Calculated properties

[r2SCAN meta-GGA] PdIrO4 (P2/m): shear modulus μ = 94 GPa, Young's modulus E = 245 GPa
[Boltzmann equation in r²SCAN+rVV10] Mg2CdZn2Te5 (C2, no. 5), temperature: 300: κ_l,avg (300 K, phonon BTE, r2SCAN) = 6.35 W m⁻¹ K⁻¹, lattice thermal conductivity along the least conductive direction at 300 K (dispersion-corrected r2SCAN) = 6.08 W m⁻¹ K⁻¹, κ_lat anisotropy (most conductive over least conductive direction) at T = 300 K in r2SCAN with a dispersion correction = 1.09, mean relative phonon linewidth at 300 K (dispersion-corrected r2SCAN) = 1.1 %, off-diagonal share of the lattice thermal conductivity at 300 K from r2SCAN Boltzmann transport = 1.14 %
[r²SCAN+rVV10] CsMg4Sb2P (P4/mmm, no. 123): shear modulus μ = 21 GPa, Young's modulus E = 51 GPa
[r2SCAN meta-GGA] MgP2 (I4122): density = 2.21 g/cm3, energy relative to competing phases = 65 meV/atom, cohesive energy of the solid = 3.30 eV per atom